DFT results

According to GGA-PBE, ordered W<sub>0.25</sub>Mo<sub>0.75</sub>S<sub>2</sub> (Pm) (remark: doubtful) has an electron effective mass m* of 0.62 mₑ.

At the r²SCAN level, a lithium atom occupying a magnesium lattice site (LiMg) in CaMg<sub>2</sub>Bi<sub>2</sub> (P-3m1) (site fraction 1/12) shows a substitutional energy of 0.16 eV.

According to PBE+D3(BJ), an iodine atom occupying a sulfur lattice site (IS) (next to 3 Sb) in SbNbS<sub>4</sub> (P-6m2) (site fraction 1/16) has a lattice constant a of 3.421 angstrom, a c of 12.62 angstrom, a mean distance between the dopant and its 3 nearest neighbours of 3.213 angstrom and a ΔV<sub>atom</sub>/V<sub>atom</sub> of 5.763 %.

According to r²SCAN, neutral yttrium on the scandium site (YSc) in YScInN<sub>3</sub> (P3m1) (24-site supercell, all Δμ = 0 relative to the elemental phases) has a defect formation energy of 0.43 eV.